Compound	System	Theory	Remark	Result
benzaldehyde adsorbed on amorphous SiO2 with 4.1 Si-CH3 per nm²	coverage 0.69 × 10¹⁴ cm⁻², molecular state	r2SCAN+rVV10	one small patch, and a learned potential made the glass; at best metastable, as a reacted form is lower in r2SCAN+rVV10	min. nonbonded d(O···Si), O in adsorbate, Si in surface 3.02 Å
N2O on Si(100)-(2×1) with each dimer atom capped by a single F	coverage 0.85 × 10¹⁴ cm⁻², molecular state	r2SCAN+rVV10	at best metastable, as a reacted form is lower in r2SCAN+rVV10	min. nonbonded d(O···Si), O in adsorbate, Si in surface 3.06 Å; largest N-O bond length change, adsorbed minus free molecule 0.009 Å; largest change in N-N bond length on adsorption -0.005 Å